Calculated properties

* wurtzite gallium nitride, complex of Ga-site Mn and Ga-site Al, charge -1, spin 5/2, about C1 symmetry, nucleus: Ga with 4 N at 1.91 to 1.96 Å, 3.19 Å from the atom with the most spin: HSE06 hybrid DFT (remark: the isotropic part lacks core polarization) isotropic ⁶⁹Ga hyperfine coupling a 8.63 MHz, axial ⁶⁹Ga hyperfine coupling b (A∥ = a + 2b) 0.60 MHz
* beta-gallium(III) oxide in C2/m, complex of a vacancy on the O sublattice and Ga-site In, charge +1, spin 1/2, on the Ga site with 4 O at a mean 1.84 Å and the O site with 3 Ga at a mean 1.91 Å, about Cs symmetry, nucleus: Ga with 6 O at 1.92 to 2.08 Å, 3.53 Å from the atom with the most spin, mean of 2 alike: HSE06 hybrid DFT (remark: this charge is never the stable one; the isotropic part lacks core polarization) isotropic ⁶⁹Ga hyperfine coupling a 24.1 MHz, axial ⁶⁹Ga hyperfine coupling b (A∥ = a + 2b) 1.08 MHz